## oxygen ingress at the stepped (10-15) face of ruthenium, 14.8 O/nm² adlayer (15/cell), weakest-bound atom, subsurface ≤ 2.15 Å deep → 2.15–4.3 Å deep, most stable site of each range, rest on the surface
BEEF-vdW on rescaled rev-vdW-DF2 geometries results
remark: not checked against measurements
E_a (overall, without ZPE): 2.49 eV

## α-cristobalite SiO2(101) surface with 4.9 single silanol groups/nm², reaction O-H* + Mg(EtCp)2 → O-Mg(EtCp)* + EtCpH (first ligand exchange), simulation box cross-sectional area: 1.63 nm2
HSE06-D3(BJ)//r2SCAN+rVV10 with a ωB97M-V cluster correction results
remark: r2SCAN+rVV10 missed its lab check on barriers; the path ends above the lowest product, and the step's own rise may be far lower
overall ΔE‡ including the desorption step (greatest rise from any state to any that follows it): 1.13 eV